Computed values

tetragonal O8 Ti3 Zr1 in I-42m by DFT-PBEsol => ⟨ε∞⟩ 7.180, static refractive index n(0) averaged over directions 2.679, optical birefringence (extraordinary minus ordinary) -0.346